First-principles data

Task: estimate the PBE0-D3(BJ)/SMD//B3LYP-D4 result for the aqueous cleavage of the Ti-N bond of Ti(OOH)(OH)2-NHTi(OH)3 (a cluster model of titanium nitride in peroxide) by H2O2 (keeping its O-O bond) (explicit solvation by 3 further H2O, 1 mol dm⁻³ etchant, mechanism in which the metal first coordinates the new ligand) (remark: this method missed its lab check; includes the metal's uptake of water; the metal may hold too few waters; forms with a further bridge, which can be much lower, were left out).
Answer: relative Gibbs energy of the post-reaction complex (25 °C, separated reactants as zero) -91.3 kJ mol⁻¹

Q: What does ωB97M-V/SMD//B3LYP-D4 give for the reaction of HF with InCl₂(H₂O)–NH₂ (model compound for InN) that cleaves the In–N linkage in aqueous solution (explicit solvation by 3 further H2O, 1 mol dm⁻³ etchant, mechanism in which the metal first coordinates the new ligand) (remark: this method missed its lab check; includes the metal's uptake of water; the metal may hold too few waters)?
A: The relative Gibbs energy of the post-reaction complex (25 °C, separated reactants as zero) is -18.0 kJ mol⁻¹.

Task: estimate the LC-ωPBE-D3(BJ)/SMD//B3LYP-D4 result for the aqueous cleavage of the Si-O bond of Si(OH)2F-OSiH3 (a cluster model of SiO2) by HF (6 further explicit waters, etchant at 1 mol/L, associative path) (remark: this method missed its lab check).
Answer: relative Gibbs energy of the post-reaction complex (25 °C, separated reactants as zero) 25.4 kJ mol⁻¹

Q: What does LC-ωPBE-D3(BJ)/SMD//B3LYP-D4 give for the Si-O bond cleavage of cluster Si(C₂H₅)(OH)₂-OSiH₃ (modelling a low-k film or a silane monolayer) by aqueous H₃PO₄ (3 added explicit waters, c(etchant) = 1 mol/L, along the associative path) (remark: this method missed its lab check)?
A: The relative Gibbs energy of the post-reaction complex (25 °C, separated reactants as zero) is 24.0 kJ mol⁻¹.

Task: estimate the PBE0-D3(BJ)/SMD//B3LYP-D4 result for the aqueous cleavage of the Hf-O bond of HfF3-OHf(OH)3 (a cluster model of HfO2) by HF2⁻ (3 further explicit waters, etchant at 1 mol/L, a path on which the metal first binds the new group) (remark: this method missed its lab check; includes the metal's uptake of water; the metal may hold too few waters; forms with a further bridge, which can be much lower, were left out).
Answer: relative Gibbs energy of the post-reaction complex (25 °C, separated reactants as zero) -158.1 kJ mol⁻¹

Q: What does ωB97M-V/C-PCM//B3LYP-D4 give for the aqueous cleavage of the Si-Sb bond of SiH2(OH)-SbH2 (a cluster model of antimony-doped silicon) by water (helped by NH3) (3 added explicit waters, c(etchant) = 1 mol/L, along the associative path) (remark: this method missed its lab check)?
A: The relative Gibbs energy of the post-reaction complex (25 °C, separated reactants as zero) is -35.7 kJ mol⁻¹.

Task: estimate the LC-ωPBE-D3(BJ)/SMD//B3LYP-D4 result for the cleavage of the Sc–O bond by aqueous HF₂⁻ in the Sc(OH)₂(H₂O)-OSc(OH)₂(H₂O) cluster model of Sc₂O₃ (explicit solvation by 3 further H2O, 1 mol dm⁻³ etchant, mechanism in which the metal first coordinates the new ligand) (remark: this method missed its lab check; includes the metal's uptake of water; the metal may hold too few waters; forms with a further bridge, which can be much lower, were left out).
Answer: relative Gibbs energy of the post-reaction complex (25 °C, separated reactants as zero) -106.4 kJ mol⁻¹

Task: estimate the ωB97M-V/SMD//B3LYP-D4 result for the aqueous cleavage of the Si-O bond of Si(OPO(OH)2)(OSiH3)2-OSiH3 (a cluster model of SiO2) by water (helped by H3PO4) (3 added explicit waters, c(etchant) = 1 mol/L, along the associative path) (remark: this method missed its lab check).
Answer: relative Gibbs energy of the post-reaction complex (25 °C, separated reactants as zero) 10.6 kJ mol⁻¹

Task: estimate the ωB97M-V/C-PCM//B3LYP-D4 result for cleavage of Si-O in Si(CF₃)(OH)₂-OSiH₃(aq) under acid hydrolysis by H₃O⁺, cluster model of a low-k dielectric film or silane monolayer (3 added explicit waters, c(etchant) = 1 mol/L, along the associative path) (remark: this method missed its lab check; probably too high, as the hydronium must stay beside the bond).
Answer: relative Gibbs energy of the post-reaction complex (25 °C, separated reactants as zero) 63.9 kJ mol⁻¹

Task: estimate the r²SCAN-D4/SMD//B3LYP-D4 result for the aqueous cleavage of the Si-Si bond of SiH(SiH3)2-SiH3 (a cluster model of silicon) by F⁻ (2 further explicit waters, etchant at 1 mol/L, associative path) (remark: this method missed its lab check).
Answer: relative Gibbs energy of the post-reaction complex (25 °C, separated reactants as zero) -14.8 kJ mol⁻¹

Task: estimate the r²SCAN-D4/SMD//B3LYP-D4 result for the wet-etch step in which aqueous F⁻ together with NH₄⁺ breaks the Si-Ge bond of SiH₂(OH)-GeH₃ (cluster model for SiGe) (reactants plus 3 explicit H2O, preformed etchant complex conc. 1 M, associative mechanism) (remark: this method missed its lab check).
Answer: relative Gibbs energy of the post-reaction complex (25 °C, separated reactants as zero) -63.1 kJ mol⁻¹

Task: estimate the LC-ωPBE-D3(BJ)/SMD//B3LYP-D4 result for Si-O cleavage by aqueous HF/H₃PO₄ in a Si(OSiH₃)(OH)₂-OH cluster representing SiO₂ (reactants plus 3 explicit H2O, preformed etchant complex conc. 1 M, associative mechanism) (remark: this method missed its lab check).
Answer: relative Gibbs energy of the post-reaction complex (25 °C, separated reactants as zero) 8.6 kJ mol⁻¹

Q: What does ωB97M-V/SMD//B3LYP-D4 give for the aqueous cleavage of the Si-N bond of Si(NHSiH3)(NH2)2-NHSiH3 (a cluster model of silicon nitride) by OH⁻ with N(CH3)4⁺ (3 further explicit waters, etchant at 1 mol/L, its parts already together, associative path) (remark: this method missed its lab check)?
A: The relative Gibbs energy of the post-reaction complex (25 °C, separated reactants as zero) is -30.7 kJ mol⁻¹.

Q: What does LC-ωPBE-D3(BJ)/SMD//B3LYP-D4 give for the wet-etch step in which aqueous F⁻ together with NH₄⁺ breaks the Si-N bond of Si(CH₃)(OH)₂-NHSiH₃ (cluster model for SiCN) (reactants plus 3 explicit H2O, preformed etchant complex conc. 1 M, associative mechanism) (remark: this method missed its lab check)?
A: The relative Gibbs energy of the post-reaction complex (25 °C, separated reactants as zero) is -2.6 kJ mol⁻¹.

Task: estimate the r²SCAN-D4/SMD//B3LYP-D4 result for the aqueous cleavage of the Si-O bond of Si(OSiH3)F2-OSiH3 (a cluster model of SiO2) by F⁻ (2 further explicit waters, etchant at 1 mol/L, associative path) (remark: this method missed its lab check).
Answer: relative Gibbs energy of the post-reaction complex (25 °C, separated reactants as zero) -19.9 kJ mol⁻¹

Task: estimate the ωB97M-V/SMD//B3LYP-D4 result for the aqueous cleavage of the Si-O bond of Si(OH)3-OB(OH)3⁻ (a cluster model of borosilicate glass) by two HF (3 further explicit waters, etchant at 1 mol/L, its parts already together, associative path) (remark: this method missed its lab check).
Answer: relative Gibbs energy of the post-reaction complex (25 °C, separated reactants as zero) -19.7 kJ mol⁻¹

Q: What does ωB97M-V/SMD//B3LYP-D4 give for the aqueous cleavage of the Si-O bond of Si(CH(CH3)2)(OH)2-OSiH3 (a cluster model of a low-k film or a silane's monolayer) by water (helped by H3PO4) (3 further explicit waters, etchant at 1 mol/L, associative path) (remark: this method missed its lab check)?
A: The relative Gibbs energy of the post-reaction complex (25 °C, separated reactants as zero) is 38.2 kJ mol⁻¹.

Task: estimate the ωB97M-V/C-PCM//B3LYP-D4 result for the reaction of H₃PO₄ with the hafnium silicate model compound Hf(OSiH₃)₂(OH)-OSiH₃ to break the Hf–O bond under aqueous conditions (explicit solvation by 3 further H2O, 1 mol dm⁻³ etchant, mechanism in which the metal first coordinates the new ligand) (remark: this method missed its lab check; includes the metal's uptake of water; the metal may hold too few waters; forms with a further bridge, which can be much lower, were left out).
Answer: relative Gibbs energy of the post-reaction complex (25 °C, separated reactants as zero) -74.2 kJ mol⁻¹

Q: What does ωB97M-V/C-PCM//B3LYP-D4 give for neutral Si–O bond hydrolysis in SiF₃–OSi(OH)₃ (SiO₂ cluster model) in water (pure water, 6 explicit water molecules added, via the associative pathway) (remark: this method missed its lab check)?
A: The relative Gibbs energy of the post-reaction complex (25 °C, separated reactants as zero) is 12.5 kJ mol⁻¹.

Task: estimate the ωB97M-V/C-PCM//B3LYP-D4 result for H₃PO₄-assisted hydrolysis of the Si–O bond in the SiO₂ cluster model SiF₃-OSiH₃ in aqueous solution (3 added explicit waters, c(etchant) = 1 mol/L, along the associative path) (remark: this method missed its lab check).
Answer: relative Gibbs energy of the post-reaction complex (25 °C, separated reactants as zero) 31.3 kJ mol⁻¹

Q: What does ωB97M-V/SMD//B3LYP-D4 give for the reaction of HF with the titanium silicate model compound Ti(OH)₃-OSi(OH)₃ to break the Ti–O bond under aqueous conditions (explicit solvation by 3 further H2O, 1 mol dm⁻³ etchant, mechanism in which the metal first coordinates the new ligand) (remark: this method missed its lab check; includes the metal's uptake of water; the metal may hold too few waters; forms with a further bridge, which can be much lower, were left out)?
A: The relative Gibbs energy of the post-reaction complex (25 °C, separated reactants as zero) is -12.9 kJ mol⁻¹.

Task: estimate the ωB97M-V/C-PCM//B3LYP-D4 result for the aqueous cleavage of the Si-O bond of Si(CH2OH)(OH)2-OSiH3 (a cluster model of a low-k film or a silane's monolayer) by HF (3 further explicit waters, etchant at 1 mol/L, associative path) (remark: this method missed its lab check).
Answer: relative Gibbs energy of the post-reaction complex (25 °C, separated reactants as zero) 11.0 kJ mol⁻¹

Task: estimate the ωB97M-V/C-PCM//B3LYP-D4 result for the aqueous cleavage of the Si-O bond of Si(OH)3-OAl(OH)3⁻ (a cluster model of a silicate of Al) by OH⁻ (3 further explicit waters, etchant at 1 mol/L, associative path) (remark: this method missed its lab check; continuum solvation is poor at so high a charge; includes the metal's uptake of water; the metal may hold too few waters; forms with a further bridge, which can be much lower, were left out).
Answer: relative Gibbs energy of the post-reaction complex (25 °C, separated reactants as zero) 10.4 kJ mol⁻¹

Q: What does PBE0-D3(BJ)/SMD//B3LYP-D4 give for Ga-O bond cleavage by H₃PO₄ in aqueous solution in Ga(OH)₂(H₂O)-OSn(OH)₃ (a cluster model for In, Ga, Zn or Sn oxides such as IGZO or ITO) (explicit solvation by 3 further H2O, 1 mol dm⁻³ etchant, mechanism in which the metal first coordinates the new ligand) (remark: this method missed its lab check; includes the metal's uptake of water; the metal may hold too few waters; forms with a further bridge, which can be much lower, were left out)?
A: The relative Gibbs energy of the post-reaction complex (25 °C, separated reactants as zero) is -82.5 kJ mol⁻¹.